Simulation summary

* Al3B4N8Sc (Pm, #6): PET-OMAD-S+D3(BJ) (machine-learned potential) lowest zone-center optical phonon frequency (negative if imaginary) 157.5 1/cm
* Ba2O6SnTi (Amm2, #38), ε_[001] = +1%, uniaxial: DFT-PBEsol computed minimum direct band gap 2.688 eV
* ScGa2AlO6 (Cm): DFT-PBE formation enthalpy -2.54 eV atom⁻¹
* GeO4Si (P2, #3), ε_[001] = -0.5%, uniaxial: DFT-r2SCAN a-axis lattice constant 5.533 Å, lattice parameter b 4.957 Å, length of lattice vector c 8.549 Å, mass density 3.499 g cm⁻³, average nearest-neighbor distance ⟨d_NN⟩ 1.651 Å, shortest O nearest-neighbour distance 1.616 Å
* Ge7Sn5 (P3, #143), +2.4% shear, axes [0001] and [11-20]: DFT-PBE average nearest-neighbor distance ⟨d_NN⟩ 2.597 Å, shortest Sn nearest-neighbour distance 2.628 Å, d_max from Sn to its first coordination shell 2.812 Å
* NbS4Sn (P-6m2, #187): rev-vdW-DF2 computed bandgap energy 0.00 eV
* Co8Mo2NbTa (P3m1, #156): DFT-r2SCAN density of states N(E) averaged over approximately E_F ± 0.4 eV 1.115 states/eV per atom, spin polarization near E_F -27.93 %, maximum atom-resolved spin moment 1.866 μB
* AgCr2InO8 (I-4, #82), +0.8% equibiaxial strain in (001): optB88-vdW (remark: doubtful) computed minimum direct band gap 0.620 eV
* C2GeSi (P-6m2, #187), external pressure of 8 GPa: mBJ computed bandgap energy 0.00 eV
* fluorite-type tin dioxide (Fm-3m, #225): DFT-r2SCAN mass density 7.648 g cm⁻³, average nearest-neighbor distance ⟨d_NN⟩ 2.199 Å, a-axis lattice constant 5.077 Å, mean bond length between the Sn site and its 8 nearest neighbours 2.199 Å; vs observed: SnO2 (tetragonal, P42/mnm): density = 6.85 g/cm³ (298 K)
* Ba2NbO6Sb (P4/mmm, #123): DFT-PBEsol mass density 6.535 g cm⁻³, average nearest-neighbor distance ⟨d_NN⟩ 2.226 Å, a-axis lattice constant 4.198 Å, length of lattice vector c 8.440 Å, mean bond length between the Sb site and its 6 nearest neighbours 2.159 Å
* As2Mn2Sr (P-3m1, #164), spins antiparallel between neighbouring (11-20) planes: DFT-HSE06 net magnetization 0.00 Bohr magnetons per atom